Calculated properties

| compound | space group | functional | result |
|---|---|---|---|
| Hf₂Ti₄Sn₃N₃ | C2/c | r²SCAN | states at the Fermi level per eV per atom of its element (Hf 5d) 0.53; states at the Fermi level per eV per atom of its element (Ti 3d) 1.18; states at the Fermi level per eV per atom of its element (Sn 5s) 0.035; states at the Fermi level per eV per atom of its element (Sn 5p) 0.20; states at the Fermi level per eV per atom of its element (N 2p) 0.077 |
| Er₃Pd₂₀P₆ | Fm3̄m | r²SCAN | states at the Fermi level per eV per atom of its element (Er 5d) 0.46; states at the Fermi level per eV per atom of its element (Pd 4d) 0.27; states at the Fermi level per eV per atom of its element (P 3p) 0.40 |
| Pd₂IrTe₆ | C2/m | r²SCAN+rVV10 | states at the Fermi level per eV per atom of its element (Pd 4d) 0.21; states at the Fermi level per eV per atom of its element (Ir 5d) 0.33; states at the Fermi level per eV per atom of its element (Te 5s) 0.016; states at the Fermi level per eV per atom of its element (Te 5p) 0.43 |
| Pd₁₂Bi₃Te | P4/mmm | r²SCAN | states at the Fermi level per eV per atom of its element (Pd 4d) 0.60; states at the Fermi level per eV per atom of its element (Bi 6s) 0.051; states at the Fermi level per eV per atom of its element (Bi 6p) 0.65; states at the Fermi level per eV per atom of its element (Te 5s) 0.048; states at the Fermi level per eV per atom of its element (Te 5p) 1.44 |